Simulation summary

Compound & System & Method & Remark & Mean absolute ⁶⁷Zn quadrupolar coupling constant C_Q over all sites [MHz] & ⁶⁷Zn QCC C_Q (mean magnitude over the 11 atoms with oxygen coordination number 4) [MHz] & ⁶⁷Zn QCC C_Q (mean magnitude over the 3 atoms with oxygen coordination number 5) [MHz] \\
\hline
amorphous phase of In-Ga-Zn-O with 3:1:1 cation stoichiometry & 14 Zn atoms, non-defective cell, melt-quench realization 7 & HSE06 on r²SCAN geometries & such values missed their lab check; a learned potential made the glass & 23.0 & 22.9 & 23.3 \\